First-principles data

According to BLYP, FePtNi [Imm2] (cell parameters taken from FeCoNi) has a total magnetic moment per atom of 1.16 μB per atom.

At the PBE+D3(BJ) level, AlB5N6 [P-62m] (-3% uniaxial strain along [1-100]) shows a mean atomic volume of 9.3 Å3/atom.

At the WC level, Pb3SnO [Pm-3m] shows an E_f of -0.38 eV atom⁻¹.

At the PET-MAD-S 1.6 (machine-learned potential) level, SnCdSeTe [Pmm2] shows an E_f of -0.43 eV atom⁻¹.

At the PBE level, Li2SnF6 [P-31m] (+0.5% uniaxial strain along [11-20]) shows a mean atomic volume of 11.4 Å3/atom.

According to PET-OMat-S (machine-learned potential), Pt2Ni2GeSi3 [Pm] (+0.75% uniaxial strain parallel to [100]) has a strain energy Es of 0.257 meV per atom and a uniaxial stress (tension positive) of 0.796 GPa.

According to PET-OMat-S (machine-learned potential), Y2TaNbO8 [Immm] (at p = 20 GPa) has a mean atomic volume of 12.3 Å3/atom.

According to r2SCAN, MnWO5 [P4/n] has a total magnetic moment per atom of 0.43 μB per atom.

At the PBEsol level, K2BiNbO6 [Pmm2] shows a mean atomic volume of 13.8 Å3/atom.

According to r2SCANh, SnO2 (tin dioxide) [P3221] has a computed E_gap of 3.10 eV. In the lab, SnO2 (P42/mnm) shows a band gap of 3.7 eV (n-type).

According to SevenNet-0 (machine-learned potential), Zr4Co7Ge6 [Im-3m] has a mean atomic volume of 14.5 Å3/atom.

According to PBE0@PBE, Ba2ZrPbO6 [Fm-3m] (+1.5% equibiaxial strain in (111), other strain components zero) has a computed minimum direct energy gap of 4.362 eV.